* the reaction NH3* → NH2* + H* on Ru(10-15) precovered with 5.9 C2H5 per nm², 1.35 nm² cell: r2SCAN+rVV10//rev-vdW-DF2 (remark: the same calculation in rev-vdW-DF2 missed its lab check on clean surfaces' barriers; the layer has a lower arrangement that the search missed; the layer rearranges into a higher form than its reference, and a lower one may exist; the search may have missed a lower arrangement of the layer) forward activation barrier from the adsorbed reactant 0.89 eV, ΔE_a,app (covered − clean), with gas-phase reference states 0.59 eV
* Br loss from TiBr4* to form TiBr3* and Br* on the Si-terminated (111) facet of C54-type TiSi2 already bearing 10.3 Cl adatoms per nm², periodic surface cell of 1.36 square nanometres: r2SCAN+rVV10//rev-vdW-DF2 (remark: the same calculation in rev-vdW-DF2 missed its lab check on clean surfaces' barriers; the surface itself rearranges; the layer rearranges into a lower form than its reference; it may split as it lands; the layer has a lower arrangement that the search missed; the saddle has no imaginary mode on a rigid slab; counts from the reactant's rearranged layer; the top may be too high, as its layer is in a higher form than the reactant's; may include a further rebuilding of the surface) forward activation barrier from the adsorbed reactant 1.03 eV
* the reaction Rh(acac)* → Rh(CH3C(O)CHC(CH2)O)* + H* on Rh(111), acac: acetylacetonate: r2SCAN+rVV10//rev-vdW-DF2 (remark: the same calculation in rev-vdW-DF2 missed its lab check; the slab's lower magnetic state isn't used) forward activation barrier from the adsorbed reactant 0.29 eV
* the reaction NH2NH* → NHNH* + H* on Mo(111): optB88-vdW//rev-vdW-DF2 (remark: the same calculation in rev-vdW-DF2 missed its lab check) forward activation barrier from the adsorbed reactant 0.88 eV
* loss of one H atom from adsorbed CCHCH2CHCCHCH2CO to the Ir(111) surface, leaving CCHCH2CHCCCH2CO* and H*: r2SCAN+rVV10//rev-vdW-DF2 (remark: the same calculation in rev-vdW-DF2 missed its lab check) forward activation barrier from the adsorbed reactant 0.69 eV
* the reaction SiH2I2* → SiHI2* + H* on Si-terminated tetragonal MoSi2(112) precovered with 16.9 Si per nm², 1.24 nm² cell: rev-vdW-DF2 (remark: this method missed its lab check on clean surfaces' barriers; the surface itself rearranges; the layer rearranges into a lower form than its reference; the layer has a lower arrangement that the search missed; counts from the reactant's rearranged layer; a lower path, on which other bonds change too, may exist) forward activation barrier from the adsorbed reactant 0.26 eV, activation energy of the reverse reaction from the separately adsorbed products 1.64 eV